compound; symmetry; case; theory; result
PbGeSi14; P-42m; -; PET-OMAD-S (machine-learned potential); "shear modulus (Hill average) 42.54 GPa; Young's modulus (Hill average) 108.5 GPa; elastic constant C11 120.5 GPa; elastic constant C12 59.83 GPa; elastic constant C13 59.60 GPa; elastic constant C33 122.6 GPa"
orthorhombic PbSiSn2; Pmm2; -1.5% biaxial strain in the (001) plane; DFT-PBE; "longest distance from Si to its first shell of neighbours 2.737 Å; strain normal to the (001) plane 1.507 %"
Ba2ZrTiO6; Fm-3m; -0.5% uniaxial strain along [110]; DFT (LDA); "energy relative to the unstrained cell 0.311 meV/atom; uniaxial stress, positive in tension -1.381 GPa"
rhombohedral CaCo9Zn2; R-3m; -; DFT-PBE; magnetic moment 1.15 μB per atom